| compound | symmetry | system | theory | remark | result |
|---|---|---|---|---|---|
| Sc2Rh3Sn2 | R3m | substitutional bismuth on the tin site (Bi(Sn)) (11-fold site), 1 in 8 | r2SCAN+SOC | - | substitutional energy 0.44 eV |
| In2GaAl4P7 | Imm2 | neutral indium monovacancy (V(In)), 28-atom cell, from the pure elements | r2SCAN | - | formation energy E_f 4.65 eV |
| Ru3FeGa2 | P4/mmm | - | r2SCAN | - | a-axis length 2.983 Å; length of lattice vector c 8.951 Å |
| Ba5Sr2(11-20) surface | R-3m | 3.4 Å film | BEEF-vdW | - | near-Fermi-level density of states (DOS, window half-width ≈ 0.2 eV) 3.296 states/eV per atom |
| ordered Ge1.5Si3.5C | Cm | neutral silicon monovacancy (V(Si)) (site 4 of 7), 36-atom cell | r2SCAN | - | largest displacement of a host atom 0.335 Å |
| YPd4Sb2 | P42/mnm | - | BLYP | - | near-Fermi-level density of states (DOS, window half-width ≈ 0.4 eV) 0.508 states/eV per atom |
| NiCu5Al4 | P3m1 | - | WC | - | near-Fermi-level density of states (DOS, window half-width ≈ 0.4 eV) 0.496 states/eV per atom |
| Hf2Zr2S5Te3 | Pm | two-dimensional crystal, 1 layer | SCAN+rVV10 | - | CBM depth below vacuum 5.16 eV |
| ZrV2SnSe8 | C2 | two-dimensional crystal, 2 layers | vdW-DF-cx | - | magnetic moment per atom 0.15 μ_B/atom |
| BaHfSe3(001) surface | Cmcm | 7.8 Å film | HSE06 | - | mean distance to the closest neighbouring atom 2.713 Å; slab thickness d between the centres of the outermost atoms 6.012 Å; minimum nearest-neighbour distance 2.541 Å |
| FeAl5 | I4/mcm | substitutional mercury on the aluminum site (Hg(Al)) (2-fold site), 1 in 40 | r2SCAN | - | near-Fermi-level density of states (DOS, window half-width ≈ 0.4 eV) 0.559 states/eV per atom |
| RuNi3Si8 | Fmmm | substitutional gallium on the silicon site (Ga(Si)), 1 in 16 | rMS-RPBEl | - | near-Fermi-level density of states (DOS, window half-width ≈ 0.4 eV) 0.246 states/eV per atom |
| Pb6Sn2Se7Te | Pm | neutral tin self-interstitial (Sn(i)), 32-atom cell | r2SCAN | doubtful: the result may have an error that comes from the set-up or the analysis | largest displacement of a host atom 2.730 Å |
| Be2Si2PSbAs2 | P1 | - | r2SCAN | - | hole effective mass m_h* harmonically averaged over directions 0.266 m₀ |
| HfFe5B2 | Immm | Cl substituting for B, 25% Cl | r2SCAN | - | a-axis length 3.271 Å; lattice parameter b 6.759 Å; length of lattice vector c 8.547 Å; average distance from the dopant site to its 7 nearest neighbors 2.402 Å; relative change in volume per atom 6.960 % |
| ordered ScSe0.5S0.5(11-20) surface | R3m | 5.5 Å film | r2SCAN | - | electron work function 3.25 eV |
| 2H-TaSe2 | - | substitutional zirconium on the tantalum site (Zr(Ta)), 1 in 8 | HSE06 | - | near-Fermi-level density of states (DOS, window half-width ≈ 0.4 eV) 0.457 states/eV per atom |
| Sr2ZnO3(001) surface | C2/c | 5.9 Å film | HSE12s | - | theoretical E_gap 3.37 eV |
| InAlSeS | Pnma | - | r2SCAN+rVV10 | - | ⟨d_NN⟩ for Se 2.291 Å |
| Li2HgBr4 | P-42m | neutral Li vacancy, 28-atom cell | HSE06 | - | theoretical largest energy gap near the Fermi level 2.835 eV; theoretical energy of the lowest unoccupied state relative to the highest occupied state 0.038 eV; net spin magnetic moment per cell 1 μB; maximum spin magnetic moment on a single atom 0.175 μB |
| TaPt2S2Se4 | P3m1 | neutral tantalum-on-platinum antisite defect (Ta(Pt)) (next to 3 S and 3 Se), 36-atom cell | HSE12s | - | near-Fermi-level density of states (DOS, window half-width ≈ 0.4 eV) 0.301 states/eV per atom |
| BaAuSn | P-6m2 | (11-20) surface, 9.8 Å film | WC | doubtful: it includes the strain energy of another functional's geometry | specific surface energy 0.88 J/m^2 |
| ZrNb3V8 | P3m1 | neutral niobium-on-vanadium antisite defect (Nb(V)) (site 1 of 4), 36-atom cell, from the pure elements | PET-OMat-S (machine-learned potential) | - | formation energy E_f 0.29 eV |
| InVO4 | Cmcm | substitutional sodium on the indium site (Na(In)), 1 in 6 | r2SCAN+rVV10 | - | substitutional energy 4.65 eV |